r2SCAN+rVV10//rev-vdW-DF2 predicts that Si2H6* → SiH3SiH2* + H*, Co/Si-terminated CoSi(100), 2.6 acac nm⁻² precoverage (1.56 nm² cell, acac: acetylacetonate) (remark: the same calculation in rev-vdW-DF2 missed its lab check on clean surfaces' barriers; the slab's lower magnetic state isn't used) has a reverse activation barrier from the separately adsorbed products of 0.68 eV and an energy of the transition state relative to the gas-phase reactant of -0.63 eV.